formula & symmetry & system & experiment & functional & result \\
\hline
PtCu3 & Pm-3m & - & a = 3.68 Å (cP4) & GGA-PBEsol & lattice parameter a 3.668 Å \\
ordered Sc₀.₅Ga₀.₅N & P4̄m2, tetragonal & oxygen dopant on a nitrogen site, 12.5% O substitution & - & GGA-PBEsol & lattice parameter a 3.334 Å; lattice parameter c 4.659 Å; average bond length at the dopant site (4 nearest neighbors) 2.100 Å; volumetric strain based on volume per atom 1.127 % \\